{"compound": "Ni₂PdIn₃", "space_group": "Cmmm, No. 65", "system": "under biaxial strain of +1% in the (001) plane", "method": "BLYP", "electronic density of states near the Fermi level (within about 0.2 eV) [states/eV per atom]": 0.525}
{"compound": "Na₂BaNBr", "space_group": "P4/mmm, No. 123", "method": "PBE+D3(BJ)", "electronic density of states near the Fermi level (within about 0.2 eV) [states/eV per atom]": 0.313}
{"compound": "Nb", "space_group": "Im-3m", "method": "revPBE+SOC", "electronic density of states near the Fermi level (within about 0.2 eV) [states/eV per atom]": 1.475, "mean Fermi velocity ⟨vF⟩ [10⁵ m/s]": 5.716}
{"compound": "Mg₂AgCd", "space_group": "Fm3̄m, No. 225", "system": "+1% strain applied along the [111] axis", "method": "PBE+D4", "electronic density of states near the Fermi level (within about 0.2 eV) [states/eV per atom]": 0.275, "mean Fermi velocity ⟨vF⟩ [10⁵ m/s]": 12.62}
{"compound": "WPb₂", "space_group": "P6₂22, No. 180", "system": "under 1.5 GPa", "method": "GGA-PBEsol", "electronic density of states near the Fermi level (within about 0.2 eV) [states/eV per atom]": 0.685}
{"compound": "Ru9Pt", "space_group": "P-6m2", "system": "at 4.5 GPa", "method": "optB88-vdW", "electronic density of states near the Fermi level (within about 0.2 eV) [states/eV per atom]": 0.877}
{"compound": "RbBiO₃", "space_group": "Pm3̄m, No. 221", "method": "GGA-PBEsol", "electronic density of states near the Fermi level (within about 0.2 eV) [states/eV per atom]": 0.428}
{"compound": "Pt₅CoSi₂Ge", "space_group": "Pm, No. 6", "method": "r²SCAN", "electronic density of states near the Fermi level (within about 0.2 eV) [states/eV per atom]": 0.309, "spin polarization near the Fermi level [%]": -47.96, "largest local spin magnetic moment μ_spin [μ_B]": 1.219}
{"compound": "Ba₂Ag₂PBi", "space_group": "P6̄m2, No. 187", "method": "r²SCAN+D3(BJ)", "remark": "doubtful", "electronic density of states near the Fermi level (within about 0.2 eV) [states/eV per atom]": 0.046}
{"compound": "Ac2ZnPb", "space_group": "Fm-3m", "method": "LAK", "electronic density of states near the Fermi level (within about 0.2 eV) [states/eV per atom]": 0.777, "mean Fermi velocity ⟨vF⟩ [10⁵ m/s]": 4.500}
{"compound": "ordered Hf₀.₅Ti₀.₅Ge", "space_group": "Amm2, No. 38", "system": "[001]–[100] shear strain: +4.5%", "method": "MS2", "electronic density of states near the Fermi level (within about 0.2 eV) [states/eV per atom]": 0.460, "mean Fermi velocity ⟨vF⟩ [10⁵ m/s]": 3.955}
{"compound": "WSiAs", "space_group": "P4/nmm", "system": "on the lattice of NbSiAs", "method": "DFT-LDA", "electronic density of states near the Fermi level (within about 0.2 eV) [states/eV per atom]": 0.517}
{"compound": "cubic SrRuO3", "space_group": "Pm-3m", "method": "GGA-PBE", "electronic density of states near the Fermi level (within about 0.2 eV) [states/eV per atom]": 0.509, "spin polarization near the Fermi level [%]": 2.00, "largest local spin magnetic moment μ_spin [μ_B]": 1.128, "measured": "SrRuO3 (perovskite, Pnma): ordered moment 1.4 μB (for Ru, neutron diffraction)"}
{"compound": "GaAlNAs", "space_group": "P3m1, No. 156", "system": "[0001]–[11̄00] shear strain: +1.5%", "method": "GGA-PBE", "electronic density of states near the Fermi level (within about 0.2 eV) [states/eV per atom]": 0.144, "strain energy [meV per atom]": 0.497, "shearing stress (τ) [GPa]": 0.616}
{"compound": "W₃Re", "space_group": "Pm3̄n, No. 223", "method": "GGA-PBE", "electronic density of states near the Fermi level (within about 0.2 eV) [states/eV per atom]": 0.863}
{"compound": "ordered W₀.₅Mo₀.₅N", "space_group": "Pmm2, No. 25", "system": "-1.5% strain applied along the [100] axis", "method": "DFT-LDA", "electronic density of states near the Fermi level (within about 0.2 eV) [states/eV per atom]": 0.498, "mean Fermi velocity ⟨vF⟩ [10⁵ m/s]": 5.747, "strain energy [meV per atom]": 4.329, "uniaxial normal stress (compression negative) [GPa]": -9.341}
{"compound": "CsCl-type rhodium aluminide", "system": "under 5 GPa", "method": "GGA-PBE", "electronic density of states near the Fermi level (within about 0.2 eV) [states/eV per atom]": 0.269, "mean Fermi velocity ⟨vF⟩ [10⁵ m/s]": 5.663}
{"compound": "Ru₂Co₂PtAl₅", "space_group": "P4mm, No. 99", "system": "-1.2% strain applied along the [001] axis", "method": "GGA-PBE", "electronic density of states near the Fermi level (within about 0.2 eV) [states/eV per atom]": 0.434, "spin polarization near the Fermi level [%]": 3.57, "largest local spin magnetic moment μ_spin [μ_B]": 0.365, "strain energy [meV per atom]": 1.577, "uniaxial normal stress (compression negative) [GPa]": -3.066}
{"compound": "SrTaNb₂C₆", "space_group": "Cm, No. 8", "system": "under biaxial strain of -1.2% in the (010) plane", "method": "r²SCAN", "electronic density of states near the Fermi level (within about 0.2 eV) [states/eV per atom]": 0.368}
{"compound": "HfV2O6", "space_group": "C222", "system": "-3% biaxial strain in the (100) plane", "method": "GGA-PBE", "electronic density of states near the Fermi level (within about 0.2 eV) [states/eV per atom]": 0.252, "spin polarization near the Fermi level [%]": 98.90, "largest local spin magnetic moment μ_spin [μ_B]": 0.935, "strain energy [meV per atom]": 9.675, "avg. in-plane stress (+ = tension) [GPa]": -2.364}
{"compound": "Au₃In", "space_group": "P3̄m1, No. 164", "method": "vdW-DF", "remark": "doubtful", "electronic density of states near the Fermi level (within about 0.2 eV) [states/eV per atom]": 0.323}
{"compound": "NbSnS₄", "system": "2D sheet", "method": "GGA-PBEsol", "electronic density of states near the Fermi level (within about 0.2 eV) [states/eV per atom]": 0.518}
{"compound": "PdFePt₃Ni₃", "space_group": "P4̄m2, No. 115", "method": "GGA-PBEsol", "electronic density of states near the Fermi level (within about 0.2 eV) [states/eV per atom]": 1.011, "spin polarization near the Fermi level [%]": -40.03, "largest local spin magnetic moment μ_spin [μ_B]": 3.028}
{"compound": "VWSi₄", "space_group": "Cmmm, No. 65", "system": "+0.5% strain applied along the [100] axis", "method": "DFT-LDA", "electronic density of states near the Fermi level (within about 0.2 eV) [states/eV per atom]": 0.326}
{"compound": "MnFePdNi₅", "space_group": "Pmm2, No. 25", "method": "GGA-PBE", "electronic density of states near the Fermi level (within about 0.2 eV) [states/eV per atom]": 0.715, "spin polarization near the Fermi level [%]": -35.83, "largest local spin magnetic moment μ_spin [μ_B]": 3.320}
{"compound": "TiWO₄", "space_group": "Cmmm, No. 65", "method": "AM05", "remark": "doubtful: the average over energy may be far from the value at the Fermi level itself, and can even change the other way", "electronic density of states near the Fermi level (within about 0.2 eV) [states/eV per atom]": 0.622}
{"compound": "Ti₂SiCN₂", "space_group": "P3m1, No. 156", "method": "GGA-PBE", "electronic density of states near the Fermi level (within about 0.2 eV) [states/eV per atom]": 0.209}
{"compound": "PtPdNi₂", "space_group": "C2/m, No. 12", "system": "[100] axis strained by +2%, remaining dimensions unchanged", "method": "BLYP", "electronic density of states near the Fermi level (within about 0.2 eV) [states/eV per atom]": 1.633, "mean Fermi velocity ⟨vF⟩ [10⁵ m/s]": 2.326, "spin polarization near the Fermi level [%]": -75.58, "largest local spin magnetic moment μ_spin [μ_B]": 0.831, "strain energy [meV per atom]": 4.697, "uniaxial normal stress (compression negative) [GPa]": 4.728}
{"compound": "Pt₃In", "space_group": "Pm3̄m, No. 221", "system": "constrained to the Ag₃In lattice", "method": "GGA-PBEsol", "electronic density of states near the Fermi level (within about 0.2 eV) [states/eV per atom]": 0.873, "mean Fermi velocity ⟨vF⟩ [10⁵ m/s]": 3.486}
{"compound": "iron(II) chloride (FeCl₂)", "system": "2D sheet", "method": "GGA-PBE", "electronic density of states near the Fermi level (within about 0.2 eV) [states/eV per atom]": 0.822, "spin polarization near the Fermi level [%]": -100, "average in-plane Young's modulus Y2D [N/m]": 35.21, "largest local spin magnetic moment μ_spin [μ_B]": 3.442}
{"compound": "CuMnCl₄", "space_group": "Cmmm, No. 65", "method": "GGA-PBEsol", "electronic density of states near the Fermi level (within about 0.2 eV) [states/eV per atom]": 0.490, "spin polarization near the Fermi level [%]": 99.57, "largest local spin magnetic moment μ_spin [μ_B]": 3.891}
{"compound": "ScTiN₂", "space_group": "P4/mmm, No. 123", "system": "under 5 GPa", "method": "GGA-PBEsol", "electronic density of states near the Fermi level (within about 0.2 eV) [states/eV per atom]": 0.280, "mean Fermi velocity ⟨vF⟩ [10⁵ m/s]": 6.757}